| crystal | symmetry | system | functional | remark | maximum long-time d-shell magnetic moment in the paramagnetic phase [μ_B] | largest instantaneous d-shell magnetic moment [μ_B] |
|---|---|---|---|---|---|---|
| LuMn2Sn2 | I4/mmm | - | PBEsol+DMFT | not the ground state | 3.128 | 3.368 |
| Sn2CrTe2F2 | P-4m2 | +4.5% biaxial strain in the (001) plane | PBEsol+DMFT | not the ground state | 4.369 | 4.457 |